Calculated properties

| Crystal | Functional | Remark | Bond dissociation enthalpy, ΔH_298 [kJ mol⁻¹] |
|---|---|---|---|
| the gas-phase reaction Ni(PMe3)3 → Ni(PMe3)2 + PMe3 | ωB97M(2)//PBE0-D3(BJ) | this method missed its lab check | 167.6 |